formula  case  theory  remark  total energy difference with respect to the Pca2_1 ferroelectric film [meV per formula unit]
Ce-doped monoclinic ZrO2 (P21/c) with 6.25% of cation sites substituted  epitaxially strained to the (001) plane of the polar phase at -2% biaxial strain, in its own lowest-energy orientation, single Zr30Ce2O64 SQS  HSE06 on r²SCAN+rVV10 geometries  not checked against measurements  -35.6